DFT results

formula	space group	theory	shear modulus [GPa]	elastic modulus [GPa]	Poisson's ratio ν	D_calc [g/cm^3]	B [GPa]	universal anisotropic index
Ge4Pd4Zr3	Immm	DFT-r2SCAN	74.5	193	0.30	8.77	160	0.12
O8Te2Tl2U	P-1	DFT-r2SCAN	14.3	34.7	0.22	7.02	15.8	2.6